Calculated properties

MnFeCo3Pt3 (space group Pmmm) / PET-OMat-S (machine-learned potential) / E_f: -0.1 eV atom⁻¹
orthorhombic Ba₂YTaF₁₂ (space group C222, no. 21), uniaxial [010] strain of -2% / GLLB-SC (remark: doubtful) / hole eff. mass (directional harmonic avg.): 3.074 m₀
hexagonal Ni₂AgIn (space group P-6m2, no. 187), (0001) plane strained biaxially by +3% / DFT (PBEsol) / lattice strain perpendicular to the (0001) planes: -2.238 %
rhombohedral AuBiSe₂ (space group R-3m, no. 166) / PET-OMat-S (machine-learned potential) (remark: without LO-TO splitting) / highest phonon wavenumber at q = 0 (without LO–TO splitting): 141 cm^-1